Calculated properties

Task: estimate the r²SCAN result for tetragonal Ca2Pt3AuZn4 [P-4m2, no. 115].
Answer: volume-normalised absorption cross-section of a small spherical particle in water over 400–700 nm 22 μm²/μm³ and volume-normalised absorption cross-section of a small spherical particle in water over 700–1350 nm 4.7 μm²/μm³

Task: estimate the r²SCAN result for tetragonal YGaSn2 [P4/mmm, no. 123].
Answer: mean Y Bader volume 16.6 Å3, mean Ga Bader volume 22.7 Å3 and mean Sn Bader volume 27.9 Å3